DFT results

HLE17 predicts that Cd2HgO3(10-10) surface in R-3m (3.9 Å slab) (remark: doubtful: the run may have ended in a false, metastable or unconverged electronic or spin state) has a workfunction of 5.8 eV.

PET-MAD-S 1.6 (machine-learned potential) gives the (10-10) surface of Nb2V3Al in P63/mmc (8.4 Å film) a γ_surf of 2.6 J/m².